{"formula": "TeSe2", "sg": "R-3m", "case": "2D slab, 1-layer", "xc": "r2SCAN+D3(BJ)", "ionization potential [eV]": 5.72}
{"formula": "(110) Fr5HF4 surface", "sg": "I4/m", "case": "13.7 Å thick", "xc": "TASK", "ionization potential [eV]": 2.90}